Calculated properties

The (110) surface plane of tetragonal Sr₄PbS₅ (strontium lead sulfide) in I4/m (d_slab = 6.7 Å) was studied in HSE06, where its computed bandgap energy equals 3.01 eV.
MgCd2O3 in Cmc21 was studied in r2SCAN, where its computed bandgap energy equals 1.30 eV.
rhombohedral LaYO₃ (lanthanum yttrium oxide) in R3̄ was studied in PBEsol, where its computed bandgap energy equals 3.95 eV.
The (101) surface of Sr5Mg4Zn in P4/mmm (11.9 Å film) was studied in HSE06, where its computed bandgap energy equals 0.00 eV.
Within HSE06, orthorhombic Cs₂Pt₃S₄ (cesium platinum sulfide) in Fmmm is found to have a computed bandgap energy of 2.68 eV.
Within HSE06, the (101̄0) surface plane of trigonal Rh-Au-Zn compound Rh₂Au₃Zn₄ in P3̄m1 (d_slab = 3.7 Å) is found to have a computed bandgap energy of 0.00 eV.
Within HSE12s, the (110) surface plane of tetragonal MnSn₄Te₅ (manganese tin telluride) in I4 (d_slab = 20.7 Å) (remark: not the ground state) is found to have a computed bandgap energy of 0.54 eV.
The (110) surface of HfZr2Ag in P4/mmm (11.1 Å film) was studied in HSE12s, where its computed bandgap energy equals 0.00 eV.
RhAuIn4 in P4/mmm was studied in r2SCAN+SOC, where its computed bandgap energy equals 0.00 eV.
The (100) surface plane of tetragonal TiTa₂NbC₄ (titanium tantalum niobium carbide) in I4̄m2 (d_slab = 8.8 Å) was studied in rev-vdW-DF2, where its computed bandgap energy equals 0.00 eV.
Within PBEsol, a (110) film of NbPd2 (about 9 Å thick, with Hf for the outermost Nb) is found to have a computed bandgap energy of 0.00 eV.
The (112̄0) surface plane of trigonal In₄P₂AsSb in P3m1 (d_slab = 8.6 Å) was studied in r2SCAN, where its computed bandgap energy equals 1.41 eV.
The (001) surface plane of tetragonal Au-Al compound AuAl in P4/nmm (d_slab = 21.0 Å) was studied in HSE06, where its computed bandgap energy equals 0.00 eV. In experiments on bulk AuAl (phase not stated), the band gap is 0 eV (metallic, no gap).
Within HSE06, the (110) surface of HfFePtAl in F-43m (4.4 Å film) is found to have a computed bandgap energy of 0.00 eV.
Within r2SCAN+rVV10, the (111) surface plane of cubic Y-Al compound Y₃Al in Pm3̄m (d_slab = 5.4 Å) is found to have a computed bandgap energy of 0.00 eV.
The (100) surface plane of tetragonal Ti-Ga compound Ti₂Ga₅ in P4/mbm (d_slab = 18.1 Å) was studied in HSE06, where its computed bandgap energy equals 0.00 eV.